Crystal & Space group & Case & Functional & Average sodium binding energy [eV] & Average voltage for full Na extraction [V] & Na-induced volumetric strain with respect to the empty framework [%] & Energy above the convex hull of competing phases for the host emptied of all sodium [meV/atom] & Largest strain induced by complete sodium deinsertion [%] \\
\hline
NaMn4O8 & P41 & element: Na & r2SCAN+U & 3.13 & 3.13 & 3.9 & 8 & 1.5 \\